According to DD-RSH-CAM with spin-orbit coupling, cubic Tl2HfCl6 (thallium hafnium chloride) in Fm-3m has a calculated DD-RSH-CAM Eg(min. direct) − Eg(fundamental) of 0.00 eV.